the gas-phase ion-pair formation e⁻ + TaF4(NHMe) → TaF3(NHMe)⁺ + F⁻ + e⁻ | ωB97M-V//ωB97X-D3(BJ) (remark: not checked against measurements) | thermochemical reaction threshold ΔE(0 K) 9.43 eV
*CH3CCH3 → *CH3CCH2 + *H on Al3Ti(110) (Al-terminated) | r2SCAN+rVV10//rev-vdW-DF2 (remark: not checked against measurements) | ΔrE for separately adsorbed species 0.30 eV
an N vacancy near the interface of Si3N4 on Si(001), 0.1 Å into the Si from interface 1, total charge +2, reaction: H in the N vacancy → the vacancy + H on a nearby anion | HSE06 (remark: one path at one site in one model; not checked against measurements) | energy barrier from the initial state to the transition state 2.40 eV
diamond cubic Si (space group Fd-3m), Se on Si's site next to a vacancy of Si, net spin 1 μB at charge +1 and 2 μB at charge 0 | HSE06 (remark: the spin is unsure) | (+1/0) level relative to the valence band maximum 0.56 eV | (+1/0) level's depth below the conduction band minimum 0.58 eV